Simulation summary

crystal & system & method & cell spin magnetic moment [μB] & maximum local spin moment [μB] \\
\hline
β-manganese pyrovanadate & neutral Vac$_{O}$ (2-fold site), 33-atom host supercell & GGA-PBEsol & 32 & 4.589 \\